Computed values

crystal & space group & system & method & remark & result & lab value \\
\hline
rhombohedral cadmium metastannate (CdSnO3) & R3c & - & r²SCAN & - & K0 175 GPa & CdSnO3 (phase not stated): bulk modulus = 185 GPa \\
monoclinic Ag3Al2Si3BO12 & C2 & - & r²SCAN & no self-trapped carrier was found & EST (electron) 0.00 eV & - \\
orthorhombic MgBeTe2 & Pna21 & - & r²SCAN & - & ΔEf -0.73 eV atom⁻¹ & - \\
(10-11)-oriented hexagonal BaPtSb surface & P-6m2 & - & r²SCAN & - & γ_surf 0.64 J m⁻² & - \\
triclinic KTl3Cr2V2Cl10F2 & P1 & neutral vanadium vacancy defect (Va_{V}), V-rich & r²SCAN & - & ΔEf 0.87 eV & - \\
orthorhombic Ta2Mo2GaB4 & Immm & - & r²SCAN & - & ρ 11.03 g cm⁻³; E_hull (compound itself excluded from the hull) 83 meV atom⁻¹; cohesive energy (E_coh) 6.64 eV atom⁻¹; electronic DOS g(EF) 0.36 per eV per atom & - \\
P2O5 & Fdd2 & - & r²SCAN & - & ρ 2.66 g cm⁻³; E_hull (compound itself excluded from the hull) 7 meV atom⁻¹; cohesive energy (E_coh) 5.11 eV atom⁻¹ & density = 2.72 g/cm³ (O-form, orthorhombic); P2O5 (hexagonal, R3c): cohesive energy = 4.9512 eV per atom (0 K) \\
orthorhombic Nb3Rh2B4 & Immm & - & r²SCAN & - & ΔEf -0.71 eV atom⁻¹ & - \\
monoclinic Ca2ScSbN4 & P2/c & - & r²SCAN+rVV10 & - & ΔEf -1.10 eV atom⁻¹ & - \\
cubic Rb2GaAlF6 & Fm-3m & - & HSE06 & - & theoretical energy gap 5.90 eV & - \\
rhombohedral Zr2Cu2As3 & R-3m & - & r²SCAN & - & ρ 7.02 g cm⁻³; E_hull (compound itself excluded from the hull) 26 meV atom⁻¹; cohesive energy (E_coh) 4.74 eV atom⁻¹; electronic DOS g(EF) 0.36 per eV per atom & - \\
monoclinic ZnSi5P & C2/m & - & r²SCAN+rVV10 & - & theoretical energy gap 0.20 eV & - \\